Computed values

Lu5Ni2Cd4 in Pbam
functional: PBE
largest on-site spin moment: 0.000 μ_B

CuCo2BiO4 in C2/m, at 5 GPa
functional: LDA
remark: doubtful
electronic DOS in a window of about ±0.2 eV centered on the Fermi energy: 0.334 states/eV per atom

Ga2AlN3 in P3m1
functional: PBE
V/N: 11 Å3/atom

AgCuAs2S2 in Pmn21
functional: r²SCAN+D4
enthalpy of formation: -0.2 eV per atom

Ca2SbNbO6 in P4/mmm
functional: PBE
enthalpy of formation: -2.3 eV per atom

InGa2AlO6 in R3
functional: revPBE+D3(BJ)
harmonic mean of the directional hole effective masses: 1.696 mₑ

SrHfCu8Ge2 in Cmmm
functional: PET-OMAD-S (machine-learned potential)
min. optical phonon freq. at Γ (imag. as negative): 55.95 cm-1

W2Mo in Fmmm, +3% uniaxial strain along [100]
functional: PBE
unit-cell parameter a: 3.272 Å
b: 4.466 Å
c: 13.35 Å
density: 15.78 g/cm^3
mean nearest-neighbour (NN) spacing: 2.759 Å
minimum first-shell coordination distance d_min of W: 2.759 Å

MgCd4O5 in R-3m
functional: WC
calculated energy gap: 0.0 eV

CuPt-ordered Ga2PAs in R3m, +2% biaxial strain in the (0001) plane
functional: WC
remark: without LO-TO splitting
top zone-centre optical mode: 351 cm-1

TiTaSi4 in P21/m
functional: PBEsol
electronic DOS in a window of about ±0.4 eV centered on the Fermi energy: 0.405 states/eV per atom

rock-salt InAs, -0.8% uniaxial strain along [110]
functional: WC
electronic DOS in a window of about ±0.2 eV centered on the Fermi energy: 0.559 states/eV per atom
mean magnitude of the group velocity on the Fermi surface: 8.492 10⁵ m/s